First-principles data

Cd adatom on a free-standing 1H-MoSe2 monolayer containing a single top-layer Se vacancy (adsorbed from above) was studied in r2SCAN+rVV10, where its Bader charge of Cd equals 0.40 e, its Hirshfeld moment of Cd equals 0.12 μB, its net spin moment equals 2 μB and its shortest Cd-Mo distance equals 2.83 Å.